Simulation summary

## α-cristobalite SiO2(101) slab terminated by 4.9 single Si–OH groups per nm² of surface, etch step (*O)3Si(SH) + HF(g) + H2O(g) → (*O)2SiF(SH) + *OH + H2O(g) (HF breaking the Si-O back bond, with H2O as the proton's relay), 1.63 nm² cell
r²SCAN+rVV10 results
length of the newly formed Si–F bond in the product: 1.61 Å
length of the newly formed O–H bond in the product: 0.96 Å

## Si(111) covered by 1 ML H (one per top Si atom), etch step (*Si)2Si(OH)2 + HF(g) → (*Si)SiF(OH)2 + *SiH (HF breaking the Si-Si back bond; once the site has reacted with 1 H2O), 1.15 nm² cell
r²SCAN+rVV10 results
length of the newly formed Si-F bond in the product: 1.60 Å
length of the newly formed Si-H bond in the product: 1.48 Å